compound, system, method, remark, binding energy offset of the hafnium 4f7/2 photoemission peak from the substrate's own peak [eV]
"fluorinated monoclinic HfO2(-111), with 18.3 F per nm²", "surface Hf atom (bonded to 4 O and 3 F; 2.7 Å below the adsorbate-free surface's top heavy atom) beside intact adsorbed SiMe3Cl, coverage 0.76 per nm²", PBEsol ΔSCF on r²SCAN+rVV10 geometries, "its lab check passed, but had no case like this; the surface is metastable, as it has a lower form; a bond of the surface opens; less sure for a transition metal in a compound", 0.71